Simulation summary

When Zr5SiSb3 [P6_3/mcm] (r2SCAN structure) is calculated with PBEsol + Boltzmann transport with a constant relaxation time (remark: the same calculation in r2SCAN missed its lab check on Hall coefficients for a constant mean free path), the ordinary Hall coefficient for B ∥ a and ωcτ ≪ 1 at 295 K (RH < 0 for electrons) is -24.7 ×10⁻¹⁰ m³/C, the ordinary Hall resistivity per unit field ρH/B at 295 K for weak B along c (negative for electron-like conduction) is -15.1 ×10⁻¹⁰ m³/C and the low-field ordinary Hall constant at 295 K, averaged over field directions (positive if hole-like) is -21.5 ×10⁻¹⁰ m³/C.
When Pd5ZnP [P4/mmm] (r2SCAN structure) is calculated with LAK + Boltzmann transport with a constant relaxation time (remark: the same calculation in r2SCAN missed its lab check on Hall coefficients for a constant mean free path), the ordinary Hall coefficient for B ∥ a and ωcτ ≪ 1 at 295 K (RH < 0 for electrons) is 1.43 ×10⁻¹⁰ m³/C, the ordinary Hall resistivity per unit field ρH/B at 295 K for weak B along c (negative for electron-like conduction) is -1.63 ×10⁻¹⁰ m³/C and the low-field ordinary Hall constant at 295 K, averaged over field directions (positive if hole-like) is 0.412 ×10⁻¹⁰ m³/C.
We ran LAK + Boltzmann transport with a constant relaxation time on La2Ni5C3 [P4/mbm] (r2SCAN structure) (remark: the same calculation in r2SCAN missed its lab check on Hall coefficients for a constant mean free path) and found that its ordinary Hall coefficient for B ∥ a and ωcτ ≪ 1 at 295 K (RH < 0 for electrons) is 73.6 ×10⁻¹⁰ m³/C, its ordinary Hall resistivity per unit field ρH/B at 295 K for weak B along c (negative for electron-like conduction) is 102 ×10⁻¹⁰ m³/C and its low-field ordinary Hall constant at 295 K, averaged over field directions (positive if hole-like) is 83.0 ×10⁻¹⁰ m³/C.
We ran PBEsol + Boltzmann transport with a constant mean free path on Mg2Ga [P-62c] (r2SCAN structure) (remark: the same calculation in r2SCAN missed its lab check) and found that its ordinary Hall coefficient for B ∥ a and ωcτ ≪ 1 at 295 K (RH < 0 for electrons) is 1.35 ×10⁻¹⁰ m³/C, its ordinary Hall resistivity per unit field ρH/B at 295 K for weak B along c (negative for electron-like conduction) is 0.034 ×10⁻¹⁰ m³/C and its low-field ordinary Hall constant at 295 K, averaged over field directions (positive if hole-like) is 0.912 ×10⁻¹⁰ m³/C.